Computed values

1. Pd9AgSn2 in P4/mmm, #123, Co_{Pd} defect (site 2 of 4), substituted fraction x = 1/18: HISS density of states within about 0.4 eV of the Fermi level 0.358 states/eV per atom, spin polarisation near the Fermi level -0.17 %, net spin moment of the cell 2.031 μB, largest spin moment on one atom 1.986 μB
2. Ti4TaN4 in I4/m, #87, neutral V_{N} defect, 36-atom supercell: GGA-PBEsol density of states within about 0.4 eV of the Fermi level 0.461 states/eV per atom
3. Mg3Y in Pm-3m, #221: HSE (remark: doubtful) density of states within about 0.4 eV of the Fermi level 0.630 states/eV per atom
4. TiRu3O8 in P2/m, #10, neutral V_{Ru} defect (site 1 of 2), 48-atom supercell: GGA-PBEsol density of states within about 0.4 eV of the Fermi level 0.561 states/eV per atom